Simulation summary

formula & system & functional & remark & standard deviation of the complete electron paramagnetic resonance line shape from hyperfine coupling to indium, gallium and hydrogen nuclei [mT] & overall ESR hyperfine broadening from In, Ga and H nuclei (standard deviation σ, single dominant nucleus excluded) [mT] & PR_spin (fraction of cell, ≈170 atoms) \\
\hline
low-density a-InGaZnO4 (ρ = 5.24 g/cm³) & O vacancy holding one H (charge 0; as H on metal; the missing O was bonded to 1 In, 1 Ga and 1 Zn; nearest metals Ga at 1.9 Å, Zn at 2.3 Å, In at 2.3 Å, Zn at 2.7 Å and In at 3.2 Å) & r²SCAN & not checked against measurements; a learned potential made the glass; it may ionize in a larger cell; this form is never the stable one in HSE06 & 701.5 & 14.8 & 0.025 \\